Calculated properties

Q: What does r2SCAN give for the (100) surface of BaMgBiF in P4/nmm (9.3 Å film)?
A: The ionization potential (IP) is 3.28 eV.

Q: What does LDA give for a (11-20)-oriented AgSrP surface in P6_3/mmc (4.4 Å film)?
A: The CBM depth below vacuum is 2.77 eV.

Q: What does r²SCAN+rVV10 give for a (0001)-oriented Al4Co2Ir surface in R-3m (19.4 Å film)?
A: The computed VBM–CBM gap is 0.00 eV.

Task: estimate the PBEsol result for NaPrS2 in Fddd.
Answer: density ρ 4.052 g/cm3, average nearest-neighbor distance 2.783 Å and S–neighbour distance averaged over the 5 closest atoms 2.807 Å

Task: estimate the OFR2 result for BiCu4Ag2AsSe8 in Amm2.
Answer: density of states within about 0.4 eV of the Fermi energy 0.483 states/eV per atom

Task: estimate the r2SCAN result for a (110)-oriented Zn2AuLa8 surface in C2/m (10.0 Å film).
Answer: average nearest-neighbor distance 3.049 Å, slab thickness between the outermost nuclei 9.524 Å and shortest interatomic distance 2.973 Å

Q: What does optB88-vdW give for a (001)-oriented AgYSe2 surface in P2_12_12_1 (13.6 Å film)?
A: The CBM depth below vacuum is 4.65 eV.

Q: What does PBEsol give for FeCo2Pt5Ni2 in P4/mmm?
A: The density of states within about 0.2 eV of the Fermi energy is 1.165 states/eV per atom, the spin polarisation in the vicinity of the Fermi level is -52.59 %, the arithmetic mean of the Voigt and Reuss shear moduli is 115.3 GPa, the Young's modulus (Voigt–Reuss–Hill average) is 299.6 GPa, the elastic constant C11 is 452.4 GPa and the elastic constant C12 is 121.8 GPa.

Q: What does PET-MAD-S 1.6 (machine-learned potential) give for Bi_Te (site 2 of 2) in Ge6SSe3Te2 in P1 (1 in 8) (remark: doubtful: it relaxed to a cell whose proportions differ from the given one's by over 8%)?
A: The substitution energy is 1.04 eV.

Task: estimate the r2SCAN result for a (11-20)-oriented Al2PtBa surface in R3m (6.5 Å film).
Answer: work function 3.00 eV

Task: estimate the SOGGA result for a (10-10)-oriented Hf6Si2P surface in P-62m (18.6 Å film).
Answer: density of states within about 0.2 eV of the Fermi energy 0.569 states/eV per atom

Q: What does rVV10 give for LaFI2 in P6_3/mmc?
A: The electron band mass is 1.24 mₑ.